Within LAK on r²SCAN geometries, an O atom (bonded to 1 In, 1 Ga and 1 Zn at 1.82 to 2.09 Å) in low-density a-InGaZnO4 model with ρ = 5.53 g·cm⁻³ (melt-quench model no. 5, without defects) (remark: such values missed their lab check; a learned potential made the glass) is found to have a quadrupole coupling C_Q of ¹⁷O of 3.82 MHz.